DFT results

Crystal; System; Functional; Remark; Mean Cl-Pd ICOHP (added Cl bonded to 2 Pd) [eV]; Mean Cl-Pd bond order ICOBI (added Cl bonded to 2 Pd)
initially bare Pd(100), after adsorbing 19.8 Cl per nm²; 1.21 nm² cell; r2SCAN+rVV10; "a rebuilt layer, which a real surface needn't reach; from a provisional projection; its electronic state is in doubt; r2SCAN+rVV10's magnetism here may be an artefact"; -2.39; 0.40